r²SCAN gives Zn$_2$SnO$_4$ (P$_{4122}$):Sb_Zn 6.25%, 1.5×10²¹ cm⁻³ (periodic array of neutral dopants, site beside 4 O, at the undoped r2SCAN lattice, site symmetry 2, no spin-orbit coupling) (remark: not checked against measurements) a theoretical mean energy of the Sb s level in the gap above the valence band edge of 1.02 eV, a theoretical Sb s in-gap band minimum above the valence-band edge of 0.86 eV, a theoretical upper band edge of the Sb s-derived gap state, measured from the VBM of 1.10 eV, a Sb s gap-state filling of 100 % and a Sb site projection of the Sb s impurity level in the gap of 27 %.
r2SCAN+rVV10 predicts that the reaction Si-O + H2S → Si-SH + H-O of one molecule with one Si-O bond in amorphous SiO$_2$ with one OH group per six Si atoms (Si$_{36}$O$_{75}$H$_6$ model) (at one 1.63 Å bond picked for a low transition state, with the attacked Si bonded to 4 O, and the leaving O to 2 Si at an angle of 136° to the bond) (remark: this method missed its lab check on reaction energies; the glass is a bond-switching model) has a ΔG of reaction at 25 °C, 1 bar per gas of 1.00 eV, a ΔG of reaction at 400 °C, 1 bar per gas of 1.59 eV and a ΔG of reaction at 900 °C, 1 bar per gas of 2.31 eV.
LAK on r2SCAN geometries predicts that an O atom (bonded to 2 In and 1 Ga; 3.06 Å from the defect) at interstitial H (charge -1; as H on metal; nearest metals In at 1.8 Å, Ga at 2.4 Å, Ga at 2.9 Å, In at 2.9 Å and Zn at 3.0 Å) in In-Ga-Zn oxide (amorphous, 3:2:1 metal atomic ratio) (remark: such values missed their lab check; a learned potential made the glass; usually not the lowest form at this charge) has an oxygen-17 quadrupolar coupling C_Q of 4.40 MHz.
r²SCAN predicts that the recoil ejection of NH2 from the surface of bare TiN(100) + 5.6 H/nm² (kick along the outward normal to the group NH2 as a whole, which has 2 N-Ti bonds to the surface and whose N lies 0.71 Å below the highest atom, 0.71 nm² cell at 0 K) (remark: not checked against measurements) has an unrelaxed removal energy of neutral NH$_2$ (all atoms fixed) of 4.04 eV.
r2SCAN+rVV10 predicts that a loss peak (mostly the O-H stretch of OH bonded to Ga and In) in the infrared difference spectrum (after less before, reacting groups only, field normal to the surface, 20 cm-1 line width) of the step O-H* + Si2Cl6 → O-Si(SiCl3)Cl2* + HCl (SiCl3 = trichlorosilyl) on amorphous InGaZnO$_4$ with a surface OH density of 6.9 nm⁻² (1.2 nm² cell) (remark: not checked against measurements; one small patch, and a learned potential made the glass; the product may have lower forms) has an integrated IR intensity of a single line as high as the loss peak, per cell of 13 km/mol.
r2SCAN with semicore states predicts that a Ga atom (bonded to 4 O at 1.84 to 1.86 Å) in amorphous ternary oxide containing gallium and zinc in a mole ratio of 1 to 1 (defect-free, quenched sample 8) (remark: such values missed their lab check; a learned potential made the glass) has a ⁷¹Ga quadrupolar coupling constant C_Q of 9.4 MHz.
rev-vdW-DF2 predicts that Al(CH$_3$)$_2$* on acac-precovered NiAl(110) (mixed Al–Ni termination, 2.4 acac ligands/nm²) (1.64 nm² cell, acac: acetylacetonate) has a shortest Al-Ni distance (adsorbate Al, surface Ni) of 2.53 angstrom, a d$_{min}$(Al_ads-Al_surf) of 2.92 angstrom, an Al–C bond distance in the adsorbate of 1.99 angstrom and a longest C-H bond length in the adsorbate of 1.11 angstrom.
r2SCAN on r2SCAN+rVV10 geometries gives reacted hexafluorobutadiene (split into F (on Hf) and C4F5 (on O)) on hydroxylated monoclinic HfO2(-111), with 2.3 terminal OH, 2.3 bridging OH and 2.3 H2O per nm² (coverage 0.76 per nm²) (remark: other products may be lower) a ΔE$_{vac}$ (adsorbate-covered minus adsorbate-free surface) of 0.49 eV.